Computed values

With r²SCAN ΔSCF on r²SCAN+rVV10 geometries, we obtain for a C atom (bonded to H, O and 2 C) of intact adsorbed iPrOH on adsorbate-free Al (111) facet (coverage 0.91 per nm²) (remark: not checked against measurements) an initial-state part of the C 1s shift (relative to C bonded to H, O and 2 C in gaseous iPrOH, after adding the adsorbate-free surface's work function) of 1.64 eV. Calculations on N on O's site next to Ti on Zr's site in monoclinic ZrO2 (P21/c) (charge +2, spin 1/2, on the O site with 3 Zr at a mean 2.09 Å, about C1 symmetry, nucleus: O with 3 Zr at 2.05 to 2.14 Å, 2.83 Å from the atom with the most spin) with r²SCAN on HSE06 geometries (remark: in a test radical the isotropic part was over 25% off the all-electron value) yield a ¹⁷O Fermi contact term of -6.04 MHz and an A_dip(¹⁷O) (A∥ = A_iso + 2A_dip) of -3.09 MHz. Calculations on aqueous-phase [Zn(C3H4N2)2(OH)(H2O)2]+ (trigonal bipyramidal, singlet, ligand bound by 2 ring N, protonated at ring N ×2; ligand, in any protonation state: pyrazole) with B3LYP-D4/C-PCM with 12 explicit outer waters yield a Zn–N(ligand ring) bond length (mean) of 2.048 angstrom, an average zinc–hydroxide bond distance of 1.963 angstrom, an average Zn–O_w bond distance of 2.224 angstrom, a H-bond count with outer waters (solute as donor) of 6 and a number of hydrogen bonds donated to the solute by outer-shell water molecules of 3. With HSE, we obtain for Ti on Ga's site next to interstitial H in β-Ga2O3 (C2/m) (charge +1, spin 1/2, on the Ga site with 6 O at a mean 2.00 Å, about C1 symmetry) a total net spin on gallium atoms of 0.02 electrons, a total net spin on hydrogen atoms of 0.00 electrons, a total net spin on oxygen atoms of 0.07 electrons and a total net spin on titanium atoms of 0.91 electrons. With DD-PBE0 on HSE06 geometries, we obtain for a vacancy of O next to a vacancy of O in theta-Al2O3 (C2/m) (charge +1, spin 1/2, on the O site with 3 Al at a mean 1.83 Å and the O site with 3 Al at a mean 1.79 Å, about C1 symmetry, nucleus: Al with 5 O at 1.83 to 1.96 Å, 3.23 Å from the atom with the most spin) (remark: this charge is never the stable one) a ²⁷Al C_Q of 7.62 MHz and a Voronoi spin population of the atom of 0.054 electrons. With r²SCAN, we obtain for an O atom (of a hydroxyl; neighbours Ga at 1.85 Å (which has 4 O), Zn at 1.97 Å (4 O); H at 0.984 Å; 0.98 Å from the defect) at interstitial H (charge +1; as a hydroxyl; nearest metals Ga at 2.4 Å, Zn at 2.5 Å, Ga at 2.6 Å, Zn at 3.1 Å and Zn at 3.1 Å) in amorphous oxide of Ga and Zn in the atomic ratio 1:1 (remark: such values missed their lab check; a learned potential made the glass; includes a lasting rearrangement of the glass; the sign means little, as η is near 1) a ¹⁷O quadrupole coupling C_Q (eQV_zz/h) of -6.16 MHz and a quadrupolar asymmetry of 0.93. Calculations on the reaction Ru(tmm)(CO)3* → Ru(CO)3* + tmm* on Ru(0001) precovered with 7.5 CO per nm² (1.59 nm² cell, tmm: trimethylenemethane) with RPBE//rev-vdW-DF2 (remark: a lower path may have been missed; only an estimate, as no saddle converged; the reactant is unbound in this method, so this means little) yield a reaction barrier measured from the adsorbed reactant of 1.33 eV. Calculations on the ligand transfer Cl* + Hacnac → acnac* + HCl (acnac = 4-iminopent-2-en-2-olate), which hands acnac to a top Cu atom (originally bonded to 3 Cl) on CuCl(110) surface (1.60 nm² cell) with rev-vdW-DF2//r²SCAN+rVV10 (remark: r2SCAN+rVV10 missed its lab check on barriers; a higher saddle may lie on the way; no saddle was found; other bonds change too; the product has a lower form; the whole slab distorted, so it may not be the real surface) yield an effective activation energy E_a,eff (largest uphill climb from any state to a later one, desorption included) of 2.28 eV. With transition-state theory on RPBE with r²SCAN+rVV10's prefactor, we obtain for a Pt adatom on W(100) (remark: the same calculation in r2SCAN+rVV10 missed its lab check on barriers) a hopping rate per path in the second easiest direction at 25 °C of 4.5 s⁻¹, a hopping rate per path in the second easiest direction at 100 °C of 940 s⁻¹, a hopping rate per path in the second easiest direction at 250 °C of 410000 s⁻¹ and a hopping rate per path in the second easiest direction at 400 °C of 1.2e+07 s⁻¹. With r²SCAN with semicore states, we obtain for an O atom (bonded to 1 In, 1 Ga and 1 Zn at 1.82 to 2.23 Å) in amorphous In-Ga-Zn-O (In:Ga:Zn = 3:2:1) (defect-free, quenched sample 7) (remark: such values missed their lab check; a learned potential made the glass) a ¹⁷O quadrupole coupling C_Q (eQV_zz/h) of -3.58 MHz. Calculations on an O vacancy near the interface of HfO2/SiO2 on the Si(110) substrate (1.2 Å into the amorphous SiO2 from interface 1, the upper (110) face of Si against SiO2, at a site bonded to 2 Si) with HSE (remark: one site in one model) yield a total spin magnetic moment (q = -1) of 1 μB, a shortest Si···Si separation across the vacancy, charge state -1 of 2.44 angstrom and a highest Hirshfeld atomic spin density, on Si, q = -1 of 0.32 μB. Calculations on a Cl atom (in C2H6ClSi; bonded to Si; accepting an H bond from O) of reacted SiMe2Cl2 (split into C2H6ClSi (on O) and Cl (on Hf)) on a-HfO2 functionalized with OH at 6.7 groups/nm² (coverage 0.84 per nm²) with HSE06 ΔSCF on r²SCAN+rVV10 geometries (remark: not checked against measurements; one small patch, and a learned potential made the glass; other products may be lower) yield a core-level Cl 2p3/2 binding-energy shift (relative to Cl bonded to Si in gaseous SiMe2Cl2) of -1.51 eV. Calculations on the SnSSe/ZrS2 heterobilayer (SnSSe on top, ordered S-Sn-Se from the bottom) under interlayer sliding from AbC AcB to AbC BaC stacking (sites lettered from the bottom, anions in capitals, strained to a common lattice) with DFT-LDA (remark: not checked against measurements; the LDA lacks long-range dispersion) yield an E_bind in the AbC AcB configuration of 11.60 meV/Å^2. With HSE, we obtain for an O monovacancy near the interface of ZnO(11-20) capped with amorphous Al2O3 (4.2 Å into the amorphous Al2O3 from interface 2, at a site bonded to 3 Al) (remark: one site in one model; shallow levels aren't counted; a lower structure may be missing) a thermodynamically stable charge state for all Fermi levels in the ZnO gap of 2 e. Calculations on the reaction Ir(Me-amd)(CO)* → Ir(Me-amd)* + CO* on Si-terminated IrSi(011) (axes b < a < c) precovered with 15.3 Si per nm² (1.57 nm² cell, Me-amd: N,N'-dimethylacetamidinate) with rev-vdW-DF2 (remark: this method puts whole depositions too far uphill; the surface itself rearranges; the layer rearranges into a higher form than its reference, and a lower one may exist; the layer is metastable) yield a ΔE_r (each adsorbed species calculated separately) of -0.02 eV. Calculations on F⁻-induced Si–O bond scission in the SiO2 model cluster Si(OSiH3)F2-OSiH3 in water (3 further explicit waters, etchant at 1 mol/L, an alternative to the lowest path found, associative path) with ωB97M-V/SMD//B3LYP-D4 (remark: this method missed its lab check) yield a Gibbs energy of activation at 25 °C taken as the largest increase from the reactants or any preceding minimum of 57.2 kJ mol⁻¹. Calculations on the F-decorated V_O near the interface of SiO2 on Si0.75Ge0.25(001) strained to match Si (5.6 Å into the amorphous SiO2 from interface 1) with HSE (remark: one site in one model; not checked against measurements) yield a binding energy of F referenced to interstitial F (5.3 Å into the amorphous SiO2), Fermi energy at the VBM of Si0.75Ge0.25, positive = bound of 2.34 eV, a binding energy of F referenced to interstitial F (5.3 Å into the amorphous SiO2), Fermi energy at mid-gap of Si0.75Ge0.25, positive = bound of 1.42 eV and a fluorine binding energy relative to the interstitial 5.3 Å inside amorphous SiO2, with the Fermi level at the Si0.75Ge0.25 conduction band minimum (positive if bound) of 0.66 eV. Calculations on boron on a lattice site neighboring oxygen on a lattice site in diamond (C) (in its lowest form at each charge) with r²SCAN (remark: the spin is unsure) yield a defect relaxation volume in charge state -1 at E_F = E_VBM of 5.6 Å³, a relaxation volume for q = -1, E_F at the CBM of 4.8 Å³, a minimum dE_f/dε over defect orientations for biaxial tensile strain in the (001) plane, q = -1, E_F at the VBM of -322 meV/%, an upper bound over defect orientations of the formation energy change per unit tensile biaxial strain in the (001) plane, charge -1, Fermi level at VBM of -198 meV/%, a rate of change of the formation energy with uniaxial-stress tensile strain along [110], q = -1, Fermi energy at the valence band edge, lowest value over orientations of -204 meV/% and a max. dE_f/dε over orientations (uniaxial stress ∥ [110], tensile ε > 0, q = -1, E_F = E_VBM) of 9 meV/%. Calculations on In2O3 in the Ia-3 structure with 1.56% substitution of In by Zr (4.8×10²⁰ cm⁻³) (periodic array of neutral dopants, site beside 6 O, at the undoped r2SCAN lattice, site symmetry 2, no spin-orbit coupling) with TASK on r²SCAN geometries (remark: not checked against measurements; another form is close in energy, and other methods may prefer it) yield an ε_F − ε_c of 0.744 eV. Calculations on interstitial O next to interstitial O in InGaZnO4 (P2/m) (with its cations ordered, net spin 1 μB at charge +1 and 0 μB at charge 0) with HISS (remark: one charge is never the lowest (negative U); the pair isn't bound at some charges; such values missed their lab check) yield a vertical emission energy for radiative electron capture at charge state +1 of 0.85 eV and a vertical valence-band-to-defect transition energy, initial charge +1 of 3.20 eV. With r²SCAN+rVV10, we obtain for GaN, layered hexagonal, buckling suppressed by constraint, cation-site dopants Be (16.7%) and Zr (16.7%) (stress-free, one quasi-random Ga32Be8Zr8N48 cell) (remark: not checked against measurements) a cell parameter a of 3.298 angstrom and a unit-cell edge c of 4.775 angstrom. Calculations on the reaction Y* + 3 F* + 2 HCl(g) → YFCl2(g) + 2 HF(g) at the added Y atom (originally bonded to 6 F) on YF3(010) with one added YF3 unit (1.66 nm² cell) with rev-vdW-DF2//r²SCAN+rVV10 (remark: r2SCAN+rVV10 missed its lab check on which materials etch) yield an overall energy of reaction per atom etched of 3.17 eV. Calculations on Al on Y's site next to a vacancy of O in cubic Y2O3 (Ia-3) (charge +1, C1 symmetry, local vibrational mode: the only one, mainly a stretch of O-Al) with RPBE at r²SCAN's lattice (remark: its lab check passed, but had no case like this; may lie within the host's longitudinal optical band) yield a harm. freq. of 632 cm⁻¹. Calculations on SiBr3CH3/ZrSi2(021) (c < a < b setting, Si-terminated) with detailed balance with unit sticking on rev-vdW-DF2 (remark: this method missed its lab check on binding energies) yield a common logarithm of the desorption rate coefficient k_des in s⁻¹ at 200 °C of 12.0, a common logarithm of the desorption rate coefficient k_des in s⁻¹ at 300 °C of 12.7 and a common logarithm of the desorption rate coefficient k_des in s⁻¹ at 400 °C of 13.2. With HSE06 on r²SCAN+rVV10 geometries, we obtain for a free-standing (100) film of 8 cation layers cut from tetragonal (P42/nmc) Hf0.5Zr0.5O2 (indexed on a 3.6 × 3.6 × 5.2 Å cell, Hf and Zr in alternate planes, bare) (remark: this method missed its lab check; it may have no barrier to the lower form; only metastable; the k-mesh can miss a band edge) an ionization energy from the bulk VBM averaged over both surfaces of 7.90 eV. Calculations on interstitial O near the interface of Al2O3 on As-terminated In0.5Ga0.5As(001) (0.4 Å into the In0.5Ga0.5As from interface 1, the upper As-terminated (001) face of In0.5Ga0.5As against Al2O3, bonded to 3 Al at charge 0, bonded to 3 Al at charge -2) with TASK (remark: one site in one model; one charge is only metastable; the defect moves or rebonds away from this site; its depth differs with its charge; the same calculation in HSE06 missed its lab check) yield an E_t − E_v (0/-1), In0.5Ga0.5As of -1.27 eV. With TASK on r²SCAN+rVV10 geometries, we obtain for a wurtzite-phase Al0.67Sc0.33N (0001) layer between two grounded Ru (0001) contacts (8 cation planes thick, ordered alloy with zigzag chains of the rarer cation, hcp Ru strained to fit the film, abrupt single-domain model, with 1/3 N removed for each outermost cation at its top interface, polarized away from the top interface) (remark: the same calculation in HSE06 missed its lab check) an electron injection barrier at the electrode from which the polarization points away of 1.67 eV, an electron barrier Φ_e at the interface with positive bound polarization charge of 2.15 eV, a Φ_p (P pointing away from the interface) of 2.30 eV and a Φ_p (P pointing toward the interface) of 1.82 eV. With HSE, we obtain for a zinc dopant on a boron site in cubic BN (F-43m) (net spin 2 μB at charge +1 and 1 μB at charge 0) (remark: such energies were too low in their lab check) a vertical emission energy for radiative electron capture at charge state +1 of 5.29 eV and a vertical valence-band-to-defect transition energy, initial charge +1 of 0.49 eV. Calculations on a vacant sulfur site in sphalerite (ZnS) (net spin 0 μB at charge +2 and 1 μB at charge +1) with r²SCAN (remark: one charge is never the lowest (negative U); such barriers missed their lab check, and real ones can be far lower) yield a Marcus-theory energy barrier to electron capture, initial charge +2 of 0.01 eV, a classical activation energy for hole capture at charge +1, from the CC diagram of 0.08 eV and a Marcus activation energy for hole capture by the defect in charge state +1 of 0.11 eV. Calculations on the clean InP(110) surface after uptake of 1.4 Cl atoms/nm² (1.47 nm² cell) with r²SCAN+rVV10 (remark: a rebuilt layer, which a real surface needn't reach) yield a mean QTAIM (Bader) atomic charge of added Cl bonded to 2 In of -0.62 e and a mean bonded Cl-In interatomic distance, added Cl attached to 2 In of 2.560 angstrom. With rev-vdW-DF2, we obtain for NbF5 adsorbed on Si-terminated NbSi2(10-12) precovered with 13.7 F per nm² (1.53 nm² cell) (remark: this method missed its lab check on clean surfaces; the surface itself rearranges; an adsorbed state may be short-lived; it may split as it lands; may include a further rebuilding of the surface) a surface binding energy of the adsorbate, E_b (negative if bound) of -0.44 eV. Calculations on a hydroxyl's O at interstitial H (charge +1) in amorphous oxide of Ga and Zn in the atomic ratio 5:1 with LAK with a full core hole on r²SCAN geometries (remark: such values missed their lab check; a learned potential made the glass; some sites include a lasting rearrangement of the glass) yield a ⟨E_onset⟩ of the O K edge (mean of 33 sites, σ_abs = 0.25 Mb, broadening 1 eV, aligned to exp. ZnO peak) of 534.11 eV, an O K-edge onset (σ = 0.25 Mb, 1 eV broadening, calibrated to expt. ZnO peak, min. of 33 sites) of 533.25 eV, a max E_onset of the O K edge (33 sites, σ_abs = 0.25 Mb, broadening 1 eV, aligned to exp. ZnO peak) of 534.89 eV, a SD (1σ) of the O K-edge XANES onset energy over 33 sites of 0.42 eV, an O K-edge onset for O bonded to 2 Ga (σ = 0.25 Mb, 1 eV broadening, calibrated to expt. ZnO peak, avg. of 24 sites) of 534.23 eV and a mean E_onset at the O K edge (3 sites bonded to 2 Ga + 1 Zn, threshold 0.25 Mb, broadening 1 eV, calibrated to expt. ZnO peak) of 533.55 eV.